{"formula": "(010)-oriented AgOF surface", "sg": "C2/m, no. 12", "case": "d_slab = 9.6 Å", "xc": "GGA-PBEsol", "surface energy [J/m²]": 0.09}
{"formula": "ScZr3Cu4", "sg": "P4/mmm", "case": "(110) surface, 4.5 Å film", "xc": "HSE", "remark": "doubtful: it includes the strain energy of another functional's geometry", "surface energy [J/m²]": 1.59}